Computed values

Task: estimate the HSE06 result for PtZrGe (#62).
Answer: bandgap calculated with spin–orbit coupling (SOC) 0.00 eV

Q: What does r2SCAN+rVV10 give for HgH2SCl2 (#36)?
A: The electron m* (∥ c) is 0.46 mₑ, the electron effective mass m_e* along the b direction is 0.50 mₑ and the a-axis electron effective mass is 0.71 mₑ.

Q: What does r2SCAN shifted to the HSE06 gap give for BaK4F6 (#167)?
A: The RI (long-wavelength limit) is 1.41, the optical permittivity ε_opt is 1.98, the n(589 nm) is 1.41, the birefringence Δn at long wavelengths is 0.010, the birefringence at 589 nm is 0.010 and the Abbe number V_d is 87.

Q: What does r²SCAN give for AlZn5Zr6 (#71)?
A: The imaginary dielectric function ε_2 (interband only) at 3 eV is 16 and the imaginary dielectric function ε_2 (interband only) at 5 eV is 6.8.

Task: estimate the r²SCAN result for MoCrP2 (P63/mmc).
Answer: magnitude of e²qQ/h at the Cr site 11.1 MHz, max. NQR freq. (Cr) 5.67 MHz, V_zz at the P nucleus -0.72 ×10²¹ V/m² and P quadrupolar asymmetry parameter η_Q 0.67

Q: What does r2SCAN+U give for CoZn2F6 (#146)?
A: The electron effective mass m_n* (density of states) is 0.50 mₑ, the N_c at 300 K is 9e+18 cm^-3, the separation between the lowest conduction band and the next one of the same spin is 0.51 eV, the density of states effective mass of holes is 28 mₑ, the effective valence band density of states (300 K) is 3.8e+21 cm^-3 and the VB1–VB2 splitting in the spin channel of the VBM is 0.01 eV.

Task: estimate the r²SCAN result for syngenite (K2Ca(SO4)2·H2O).
Answer: dE_g/dP 147 meV/GPa, theoretical volumetric deformation potential of the energy gap -5.58 eV, theoretical V(∂E_g^dir/∂V) -5.58 eV and bulk modulus 38.0 GPa

Task: estimate the r2SCAN+rVV10 result for La4PSeS2 (#10).
Answer: modulus of rigidity 44.5 GPa, elastic modulus (E) 113 GPa, Poisson's ratio ν 0.27, density ρ 5.71 g/cc, bulk modulus 81.4 GPa and universal anisotropy index A^U 1.7